Calculated properties

[LDA] Rb2LiSb [Cmcm]: formation energy = -0.51 eV per atom
[PBEsol+SOC] Ti3RhPt2 [P4/mmm] (remark: doubtful: it includes the strain energy of another functional's geometry): formation energy = -0.84 eV per atom
[HSE06] Zr2PdSi2 [Immm]: formation energy = -1.06 eV per atom
[r²SCAN+rVV10] CoNi3In4 [Im-3m]: formation energy = -0.08 eV per atom
[r2SCAN] Al2SbAs [P-4m2], 1 + 1 superlattice: formation energy = -0.41 eV per atom
[HSE06] AuAg4Sn [C2/m]: formation energy = -0.04 eV per atom
[PBEsol] BaMgSe2 [P6_3/mmc]: formation energy = -1.57 eV per atom
[MS-B86bl] Li3SO4F [P-43m]: formation energy = -1.95 eV per atom
[AM05] BaCaCu2P2 [P-3m1] (remark: doubtful: it includes the strain energy of another functional's geometry): formation energy = -0.80 eV per atom
[r²SCAN+D4] Cs3Au2Cl2Br3 [I4/mmm]: formation energy = -1.31 eV per atom
[PET-OMAD-S (machine-learned potential)] Sr2ZnPbTe4 [P2/m]: formation energy = -0.90 eV per atom
[optB88-vdW] Al2S2Se [Immm]: formation energy = -1.05 eV per atom
[PBEsol] Zr8CuRuRh2 [I4/mmm]: formation energy = -0.41 eV per atom
[mBEEF] HfRuIrAl [F-43m]: formation energy = -1.10 eV per atom
[LDA] GaAl3As2Sb2 [P3m1]: formation energy = -0.23 eV per atom
[r2SCAN] BaSr3CaTe5 [Cm]: formation energy = -2.02 eV per atom
[HSE06] HfZr4MoN6 [P3m1] (remark: doubtful: it includes the strain energy of another functional's geometry): formation energy = -1.46 eV per atom
[r2SCAN] LaAgGa2Al [I-4m2]: formation energy = -0.57 eV per atom
[RPA@r²SCAN] AuSnAs [R3m]: formation energy = 0.04 eV per atom
[PET-OMAD-S (machine-learned potential)] Cs2GeCl2I2 [I4/mmm]: formation energy = -1.39 eV per atom
[MS2] Cs2TeS2 [Cmc2_1] (remark: doubtful: it includes the strain energy of another functional's geometry): formation energy = -0.98 eV per atom
[PET-OMat-S (machine-learned potential)] KSrSb [P4/nmm]: formation energy = -0.75 eV per atom
[PBEsol] CdAlSbTe [R3m]: formation energy = -0.24 eV per atom
[HSE06] In2Al2P3As [R3m]: formation energy = -0.49 eV per atom
[LAK] MgPbTi2O6 [Pmm2] (remark: doubtful: it includes the strain energy of another functional's geometry): formation energy = -2.86 eV per atom
[PBEsol] ZrNbW2Ge2 [P4mm]: formation energy = -0.33 eV per atom
[r2SCAN] MgRh2NiC [P4/mmm]: formation energy = -0.28 eV per atom
[SG4] LaIrAl6 [P4/mmm]: formation energy = -0.51 eV per atom
[PBEsol] ZrSnSe2Te2 [C2/m]: formation energy = -0.64 eV per atom
[MACE-MPA-0 (machine-learned potential)] Pb3CdSe3Te [R3m]: formation energy = -0.50 eV per atom
[PBEsol] Au2CuSbSe4 [I-42m]: formation energy = 0.00 eV per atom
[WC] Y2S2Se [Immm]: formation energy = -2.16 eV per atom